[DFT (PBEsol)] Mn2N (P63/mmc): min. optical phonon freq. at Γ (imag. as negative) = 167.9 cm^-1
[PBEsol+DMFT] FeRu2 (I4/mmm): max. long-lived d moment (PM state) = 0.983 Bohr magnetons, max. d-shell μ_inst = 2.083 Bohr magnetons, quasiparticle mass enhancement 1/Z = 1.837
[DFT (PBEsol)] CsNa2VO4 (I-42m): volume = 16.6 Å3/atom
[MACE-MPA-0 (machine-learned potential)] In2HfBr2I4 (C2/m), +3% biaxial strain in the (100) plane (remark: doubtful: it relaxed to a cell whose proportions differ from the given one's by over 8%): volume = 44.8 Å3/atom
[HISS+SOC] LuHgSn2 (P4/nmm): theoretical Eg = 0.00 eV
[optB88-vdW] Ir2CoPtSi2 (P3m1): density of electronic states g(E) within roughly 0.4 eV on either side of the Fermi level = 0.654 states/eV per atom, spin polarisation of the electronic states near the Fermi level = -34.62 %, largest local magnetic moment (spin contribution) = 1.207 Bohr magnetons
[EV93] Ti3VFe4 (P4/mmm): theoretical Eg = 0.00 eV
[HSE06 hybrid DFT] Sr2TiPtO6 (I4/m): ΔEf = -2.46 eV per atom